Simulation summary

DFT (r2SCAN) predicts that InRuSn₂ (Cmcm, no. 63) has an EFG V_zz (Ru) of -3.08 ×10²¹ V/m², a Ru-site field-gradient asymmetry parameter of 0.46, an absolute value of eQV_zz/h at the ruthenium nucleus of 34.3 MHz, a highest zero-field quadrupole resonance frequency of the Ru nuclei of 9.90 MHz, an EFG V_zz (In) of 21.3 ×10²¹ V/m² and an In-site field-gradient asymmetry parameter of 0.91. DFT (r2SCAN) predicts that GeHfTe (P4/nmm, no. 129) has a B_0 of 40 GPa. Experiment gives I2Pb (P-3m1) a band gap of 2.55 eV. Experiment gives I2Pb (hexagonal, P-3m1) a band gap of 2.32 eV (298 K). hybrid DFT (HSE06) gives 6H-I₂Pb (P3m1, no. 156) a computed smallest direct band-gap energy E_g,dir of 2.94 eV, a computed band gap in the presence of spin-orbit coupling of 2.05 eV and a computed smallest same-k valence-to-conduction gap with SOC of 2.05 eV. DFT (r2SCAN) predicts that Cl₄Na₂O₂Pu (C2/m, no. 12) has a saturation magnetic polarisation J_s of 0.11 T. DFT (r2SCAN) predicts that AlCu₆Hf (Pmm2, no. 25) has a shortest Cu–Cu bond length of 2.45 Å, a minimum copper–aluminum bond distance d_min of 2.56 Å and a minimum hafnium–copper bond distance d_min of 2.62 Å. DFT (r2SCAN) predicts that Cu₂MgSr₈ (C2/m, no. 12) has a bare plasma frequency ω_pl of 2.13 eV, a Fermi-surface rms average of v_F of 2.88 ×10⁵ m/s, a bulk resistivity × electron mean free path of 34.4 ×10⁻¹⁶ Ω m², a smallest principal plasma frequency of 1.79 eV, a maximum plasma energy ħω_p of 2.34 eV and a resistivity–mean free path product along the best axis of 28.8 ×10⁻¹⁶ Ω m². r²SCAN+rVV10 gives C₂₆H₂₄Cl₆N₂O₂Pt (P1̄, no. 2) a hole mass 14° off [11̄1] of 5.2 m0, a hole mass 11° off [11̄1̄] of 12 m0 and a hole mass 20° off [110] of 23 m0. r²SCAN+rVV10 predicts that ordered Y₃AsTe₁.₅Se₀.₅ (C2/m, no. 12) has a C11 of 170 GPa, a C12 of 22.3 GPa, a C13 of 31.1 GPa, a C22 of 134 GPa, a C23 of 67.8 GPa and a C33 of 124 GPa. hybrid DFT (HSE06) gives RbPaGeO5 (C2/c) a computed smallest direct band-gap energy E_g,dir of 5.22 eV, a computed band gap in the presence of spin-orbit coupling of 4.87 eV and a computed smallest same-k valence-to-conduction gap with SOC of 4.87 eV. DFT (r2SCAN) predicts that ordered Rb₀.₅K₀.₅GaPb (P4mm, no. 99) has a DOS at E_F with SOC of 0.14 per eV per atom. r²SCAN+U predicts that YFeGe2O7 (C2/m) has a computed bandgap energy of 3.1 eV. DFT (r2SCAN) gives In₄La₃Mg₂ (C2/m, no. 12) a Re ε_r at 633 nm wavelength of 0.69 and an imaginary dielectric function ε_2(633 nm) of 21. DFT (r2SCAN) predicts that Sr₂Zn₃ (Cmcm, no. 63) has a C11 of 35.4 GPa, a C12 of 24.3 GPa, a C13 of 25.8 GPa, a C22 of 38.2 GPa, a C23 of 28.7 GPa and a C33 of 52.7 GPa. DFT (r2SCAN) gives IrS₅Y₆ (C2/m, no. 12) a lightness in the CIE L*a*b* color space of 64, a redness (a*) of 12, a b* of 10 and a C*_ab of 16. DFT (r2SCAN) gives HfZn₁₇Zr (R3m, no. 160) a C11 of 204 GPa, a C12 of 71.5 GPa, a C13 of 60.8 GPa, a C33 of 212 GPa, a C44 of 69.1 GPa and a C14 of -1.2 GPa. r²SCAN+rVV10 predicts that C₁₃H₁₈N₄O₃ (C2/c, no. 15) has a valence-band separation E_v1 − E_v2 of 0.10 eV. DFT (r2SCAN) predicts that N₂PS₃Y₆ (C2/m, no. 12) has a mean Bader effective charge Q_B of Y of 1.80 e, a mean Bader effective charge Q_B of P of -2.00 e, a mean Bader effective charge Q_B of N of -2.07 e and a mean Bader effective charge Q_B of S of -1.55 e. DFT (r2SCAN) predicts that MgPd₄Te (Amm2, no. 38) has a palladium 4d density of states at the Fermi energy per eV per palladium atom of 0.26, a tellurium 5s density of states at the Fermi energy per eV per tellurium atom of 0.092 and a tellurium 5p density of states at the Fermi energy per eV per tellurium atom of 0.45. r²SCAN+rVV10 gives Au₂Cl₆Ru (C2/c, no. 15) a saturation magnetic polarisation J_s of 0.10 T and a Fermi-level spin polarization of -53 %. r²SCAN+rVV10 gives Bi₂CsIn₂ (I4/mmm, no. 139) an average Bader volume per Cs atom of 41.5 Å³, an average Bader volume per In atom of 29.3 Å³ and an average Bader volume per Bi atom of 44.9 Å³. DFT (r2SCAN) predicts that As₅Cu₄U₂ (I4/mmm, no. 139) has a computed bandgap energy of 0.0 eV. r²SCAN+U gives F₆InMo (Fm3̄m, no. 225) a B/G of 2.73, a longitudinal wave speed c_L of 6.22 km s⁻¹, a transverse sound velocity of 3.09 km s⁻¹, an average sound velocity of 3.46 km s⁻¹, a Debye temperature θ_D of 397 K and a κ_min of 1.0 W/m·K. hybrid DFT (HSE06) predicts that ordered SBr₀.₅Cl₀.₅ (P1, no. 1) has a computed smallest direct band-gap energy E_g,dir of 2.97 eV and a computed band gap in the presence of spin-orbit coupling of 2.95 eV. DFT (r2SCAN) predicts that SrRh3BAs (Cmcm) has a bare plasma frequency ω_pl of 2.45 eV, a Fermi-surface rms average of v_F of 3.47 ×10⁵ m/s, a bulk resistivity × electron mean free path of 29.4 ×10⁻¹⁶ Ω m², a smallest principal plasma frequency of 2.27 eV, a maximum plasma energy ħω_p of 2.60 eV and a resistivity–mean free path product along the best axis of 26.4 ×10⁻¹⁶ Ω m².